Formula & System & Functional & Remark & ¹¹⁵In NMR quadrupolar coupling parameter C_Q [MHz] \\
\hline
amorphous InGaZnO4 & In atom (bonded to 5 O at 2.06 to 2.22 Å), quenched structure 2, no defects & r2SCAN with semicore states & such values missed their lab check, which had only other elements; a learned potential made the glass & -178 \\